## Ti₄AuZn₃ in No. 123
DFT-PBEsol results
minimum optical phonon frequency ω_min at the Γ point (imaginary modes negative): 65.90 1/cm

## BaOsGeO₆ in No. 149
SevenNet-l3i5 (machine-learned potential) results
minimum optical phonon frequency ω_min at the Γ point (imaginary modes negative): 84.00 1/cm